Computed values

Experimentally, LiTaO3 (R3c) has a band gap of 4.7 eV. HSE06@PBE gives ferroelectric LiTaO3 a calculated band gap of 5.66 eV.